r²SCAN+rVV10 run on MFM capacitor at V = 0 (film: Pca21 HfO₂ (001), both electrodes: Rh (110)), 8 cation planes thick, fcc Rh strained to fit the film, abrupt single-domain model, polarization counted from cubic fluorite, polarized from bottom to top, with one O moved from the film's outermost layer into the electrode at the top interface, one per 79 Å², neutral cell (remark: not checked against measurements) finished: distance from the vacancy to the nearest Rh atom after relaxation = 2.41 Å, distance from the vacancy to the nearest O atom after relaxation = 1.95 Å, distance from the vacancy to the nearest Hf atom after relaxation = 1.70 Å, optimised nearest-neighbour separation of the displaced oxygen from rhodium = 1.94 Å